DFT results

RPBE//r²SCAN+rVV10 run on α-AlF3(01-12) at its fivefold site, reaction Al(tfac)3* → Al vacancy + Al(tfac)3(g) (tfac = trifluoroacetylacetonate) at a top Al atom (originally bonded to 5 F), 1.92 nm² cell (remark: not checked against measurements; a state may be metastable; crowded by its periodic images) finished: E_des of the etch product = -0.48 eV
ωB97M-V//r²SCAN+rVV10 run on β-phase ZrF4(100) with a single added ZrF4 unit, reaction Zr(NH2)* + 3 F* → ZrF3(NH2)(g) at the added Zr atom (originally bonded to 6 F), in-plane supercell area: 1.54 nm2 (remark: not checked against measurements) finished: E_des of the etch product = 2.53 eV
rev-vdW-DF2//r²SCAN+rVV10 run on ZnF2(110), reaction Zn(dmae)2* → Zn vacancy + Zn(dmae)2(g) (dmae = 2-dimethylaminoethoxide) at a top Zn atom (originally bonded to 5 F), 1.65 nm² cell (remark: not checked against measurements; a state may be metastable) finished: E_des of the etch product = 4.42 eV
HSE06-D3(BJ)//r²SCAN+rVV10 run on fluorinated m-HfO2(-111) with 18.3 F/nm², reaction Hf(hfac)4* → Hf vacancy + Hf(hfac)4(g) at a top Hf atom (originally bonded to 6 F; already out on the surface, 6.3 Å from its lattice site), restructured surface, 1.31 nm² supercell (remark: not checked against measurements; crowded by its periodic images; the surface has many rebuilt forms, and lower ones may exist; the surface is metastable, as it has a lower form) finished: E_des of the etch product = 2.19 eV
HSE06-D3(BJ)//r²SCAN+rVV10 run on amorphous-state HfOF2, reaction Hf(NH3)2* + 4 F* → Hf vacancy + HfF4(NH3)2(g) at a top Hf atom (originally bonded to 6 F), in-plane supercell area: 1.39 nm2 (remark: not checked against measurements; a state may be metastable; one site of one small amorphous model) finished: E_des of the etch product = 3.35 eV
rev-vdW-DF2//r²SCAN+rVV10 run on BaF2(111) surface, reaction BaCl2* → Ba vacancy + BaCl2(g) at a top Ba atom (originally bonded to 7 F), in-plane supercell area: 1.48 nm2 (remark: not checked against measurements) finished: E_des of the etch product = 5.54 eV
rev-vdW-DF2//r²SCAN+rVV10 run on HfF4(100) surface, reaction Hf(acnac)3* + F* → Hf vacancy + HfF(acnac)3(g) (acnac = 4-iminopent-2-en-2-olate) at a top Hf atom (originally bonded to 6 F), in-plane supercell area: 1.52 nm2 (remark: not checked against measurements; a state may be metastable) finished: E_des of the etch product = 2.35 eV
rev-vdW-DF2//r²SCAN+rVV10 run on five-coordinate site of GaF3(01-12), reaction Ga(SCH3)2* + F* → Ga vacancy + GaF(SCH3)2(g) at a top Ga atom (originally bonded to 5 F), in-plane supercell area: 2.01 nm2 (remark: not checked against measurements; a state may be metastable) finished: E_des of the etch product = 3.75 eV
r²SCAN+rVV10 run on chlorinated m-HfO2(-111) with 9.2 Cl/nm², reaction Hf(SCH3)4* → Hf vacancy + Hf(SCH3)4(g) at a top Hf atom (originally bonded to 4 O and 3 Cl), in-plane supercell area: 1.31 nm2 (remark: not checked against measurements; includes the strain of a crowded layer; may include a rearrangement of the surface) finished: E_des of the etch product = 2.96 eV
RPBE//r²SCAN+rVV10 run on amorphous-state HfF4, reaction Hf(C2H5)4* → Hf vacancy + Hf(C2H5)4(g) at a top Hf atom (originally bonded to 6 F), in-plane supercell area: 1.39 nm2 (remark: not checked against measurements; one site of one small amorphous model) finished: E_des of the etch product = -0.30 eV
HSE06-D3(BJ)//r²SCAN+rVV10 run on fluorinated α-Al2O3(0001), with 10.2 F per nm², reaction Al(THF)2* + 3 F* → Al vacancy + AlF3(THF)2(g) at a top Al atom (originally bonded to 3 F and 3 O), in a rebuilt form of the surface, 1.37 nm² cell (remark: not checked against measurements; a state may be metastable; the surface has many rebuilt forms, and lower ones may exist) finished: E_des of the etch product = 4.84 eV